Computed values

r2SCAN+rVV10 run on α-cristobalite SiO2(101) with 4.9 NH2 per nm², etch step (*O)2Si(OH)2 + H2O(g) → (*O)Si(OH)3 + *OH (H2O breaking the Si-O back bond; once the site has reacted with 1 H2O), 1.63 nm² cell (remark: not checked against measurements; the surface is metastable, as it has a lower form) finished: reactant adsorption energy (negative if bound) = -0.56 eV, E(product) − E(separated reactants) = 0.05 eV, reaction energy from separated reactants to product at the most favorable site found = -0.31 eV
RPBE//r2SCAN+rVV10 run on Si(110), with one H on each top Si atom, etch step (*Si)(*SiH)2Si(NH2) + HCl(g) → (*Si)(*SiH)SiCl(NH2) + *SiH2 (HCl breaking the Si-Si chain bond), 1.25 nm² cell (remark: not checked against measurements) finished: reactant adsorption energy (negative if bound) = -0.16 eV, E(product) − E(separated reactants) = 1.35 eV, reaction energy from separated reactants to product at the most favorable site found = 1.20 eV